Calculated properties

We ran r²SCAN-D4//ωB97X-D3(BJ) on the gas-phase ion-pair formation e⁻ + Mo(O)Et → MoO⁻ + C2H5⁺ + e⁻ (remark: not checked against measurements; a ground state's spin is unsure) and found that its 0 K thermochemical limit for the reaction is 9.97 eV.
When Br-atom loss on electron ionization of gaseous RuCl2Br2 (products: RuCl2Br⁺ + Br + 2 e⁻) is calculated with ωB97M-V//ωB97X-D3(BJ) (remark: not checked against measurements; a ground state's spin is unsure), the 0 K thermochemical limit for the reaction is 11.39 eV.
We ran r²SCAN-D4//ωB97X-D3(BJ) on the gas-phase dissociative ionization e⁻ + ZnCl(OCH2CF3) → Zn(OCH2CF3) + Cl⁺ + 2 e⁻ (remark: not checked against measurements) and found that its 0 K thermochemical limit for the reaction is 17.44 eV.
When the gas-phase ion-pair formation e⁻ + AlCl(NHtBu) → AlCl⁻ + NHtBu⁺ (rearranged) + e⁻ is calculated with r²SCAN-D4//ωB97X-D3(BJ) (remark: not checked against measurements), the 0 K thermochemical limit for the reaction is 7.09 eV.